[HSE] monoclinic HfO2 [P21/c], C on O's site next to Sr on Hf's site, in its lowest form at each charge (remark: the pair may not be bound; the supercell may bias an open shell's anisotropy; not checked against measurements): linear strain dependence of the formation energy under in-plane biaxial tension on (001), defect charge -3, Fermi level pinned at the valence band edge = -473 meV/%, strain sensitivity of the charged-state formation energy at the VBM, q = -3, uniaxial tensile stress along [100], signed per unit tensile strain = -227 meV/%
[r2SCAN+rVV10] atomic N adsorbed on bare tetragonal SrTiO3(001), TiO2-ended, coverage 0.83 per nm² (remark: the real surface's reconstruction is left out; a bond of the surface opens): shortest bond from adsorbate N to surface Sr = 2.91 angstrom, shortest bond from adsorbate N to surface Ti = 2.09 angstrom, shortest bond from adsorbate N to surface O = 1.30 angstrom